Computed values

[r2SCAN on HSE06 geometries] diamond cubic elemental silicon, C_{Si}–In_{Si}, charge 0, spin 1/2, about Cs symmetry, nucleus: C with 3 Si at 1.94 to 1.95 Å and 1 In at 2.31 Å, part of the defect, 4.17 Å from the atom with the most spin (remark: the cell is far too small for this state): atomic spin population (Voronoi partitioning) = 0.009 electrons